| Compound | Functional | Remark | TS Zr···Cl distance (bond cleavage) [Å] | Al···Cl distance in the TS geometry (bond making) [Å] | abs(ν_imag) at the TS, rigid slab [cm-1] | net adsorbate charge at the transition state from Bader analysis [e] | Zero-point energy correction to the forward activation energy [eV] |
|---|---|---|---|---|---|---|---|
| the reaction Al(CH3CH(CH2)CH3)2* + ZrCl4* → Al(CH3CH(CH2)CH3)2Cl* + ZrCl3* on Al-terminated D023-ZrAl3(110) | rev-vdW-DF2 | further bonds break past the saddle | 3.45 | 3.52 | 75 | -2.09 | -0.01 |